Simulation summary

cubic NiMg3O4 (space group Pm-3m) (temperature: 600) was studied in DFT-HSE06 (remark: without scattering by spins), where its lattice thermal conductivity in its best direction at 600 K by the Boltzmann equation in HSE06 equals 16.69 W/(m K), its mean lattice thermal conductivity with one isotope of each element at 600 K by the Boltzmann equation in HSE06 equals 17.02 W/(m K), its lattice thermal conductivity along a at 600 K by the Boltzmann equation in HSE06 equals 16.69 W/(m K), its lattice thermal conductivity along b at 600 K by the Boltzmann equation in HSE06 equals 16.69 W/(m K) and its lattice thermal conductivity along c at 600 K by the Boltzmann equation in HSE06 equals 16.69 W/(m K).
Within DFT-HSE06, cubic ZrMg6O8 (space group Fm-3m) is found to have a lattice thermal conductivity in its best direction at 600 K by the Boltzmann equation in HSE06 of 3.97 W/(m K).